CaNi6Sn6 in Immm by r2SCAN => states at the Fermi level per eV per atom of its element (Ca 3d) 0.59, states at the Fermi level per eV per atom of its element (Ni 3d) 0.73, states at the Fermi level per eV per atom of its element (Sn 5s) 0.079, states at the Fermi level per eV per atom of its element (Sn 5p) 0.33
HfTa4Nb3 in P4/mmm by r2SCAN => states at the Fermi level per eV per atom of its element (Hf 5d) 1.21, states at the Fermi level per eV per atom of its element (Ta 5d) 1.19, states at the Fermi level per eV per atom of its element (Nb 4d) 1.12
FeNi$_{4}$Cu in Pmmm, orthorhombic by r2SCAN => states at the Fermi level per eV per atom of its element (Fe 3d) 0.55, states at the Fermi level per eV per atom of its element (Ni 3d) 1.36, states at the Fermi level per eV per atom of its element (Cu 3d) 0.30
Mg$_{3}$TiIr$_{2}$ in Fd$\bar{3}$m, cubic by r2SCAN => states at the Fermi level per eV per atom of its element (Ti 3d) 1.01, states at the Fermi level per eV per atom of its element (Ir 5d) 0.25
Zr$_{2}$Ta$_{3}$Fe in R$\bar{3}$m, rhombohedral by r2SCAN => states at the Fermi level per eV per atom of its element (Zr 4d) 0.54, states at the Fermi level per eV per atom of its element (Ta 5d) 0.79, states at the Fermi level per eV per atom of its element (Fe 3d) 0.24
Ca$_{2}$NiIr$_{3}$ in R$\bar{3}$m, rhombohedral by r2SCAN => states at the Fermi level per eV per atom of its element (Ca 3d) 0.086, states at the Fermi level per eV per atom of its element (Ni 3d) 0.46, states at the Fermi level per eV per atom of its element (Ir 5d) 0.83
Zr$_{3}$Al$_{2}$O in P4$_{1}$32, cubic by r2SCAN => states at the Fermi level per eV per atom of its element (Zr 4d) 0.47, states at the Fermi level per eV per atom of its element (Al 3p) 0.12, states at the Fermi level per eV per atom of its element (O 2p) 0.034
TlV$_{3}$S$_{5}$ in C2/m, monoclinic by r2SCAN => states at the Fermi level per eV per atom of its element (Tl 6s) 0.003, states at the Fermi level per eV per atom of its element (Tl 6p) 0.010, states at the Fermi level per eV per atom of its element (V 3d) 0.34, states at the Fermi level per eV per atom of its element (S 3p) 0.066